| crystal | system | method | remark | core-level O 1s binding-energy shift (relative to its element's mean in the defect-free film, mean over 64 sites) [eV] | core-level O 1s binding-energy shift (relative to its element's mean in the defect-free film, lowest of 64 sites) [eV] | core-level O 1s binding-energy shift (relative to its element's mean in the defect-free film, highest of 64 sites) [eV] | scatter (1σ) of the core-level O 1s binding-energy shift (over 64 sites) [eV] | core-level O 1s binding-energy shift (relative to its element's mean in the defect-free film, mean over the 3 sites where it's bonded to 2 Ga and 1 Zn) [eV] | core-level O 1s binding-energy shift (relative to its element's mean in the defect-free film, mean over the 4 sites where it's bonded to 3 Ga) [eV] |
|---|---|---|---|---|---|---|---|---|---|
| amorphous phase of InGaZnO4 (270 K/ps quench) | random atom, free of defects | r2SCAN ΔSCF | not checked against measurements; a learned potential made the glass | 0.04 | -1.09 | 1.15 | 0.45 | 0.28 | 0.40 |